Simulation summary

Crystal & Space group & Case & Method & Remark & Electron effective mass [m_e] \\
\hline
RbKCa$_{2}$F$_{6}$ & Fm-3m & - & r2SCAN & - & 0.53 \\
Mo$_{2}$SeS$_{3}$ & P3m1 & - & GLLB-SC & - & 0.63 \\
WMoO$_{6}$ & P4cc & +1% biaxial (001) strain at constant perpendicular cell length & PBE & doubtful: the result may have an error that comes from the set-up or the analysis & 0.23 \\
SrBiO$_{2}$I & Cmcm & uniaxial strain ε = -1% along [100] & PBEsol & - & 0.53 \\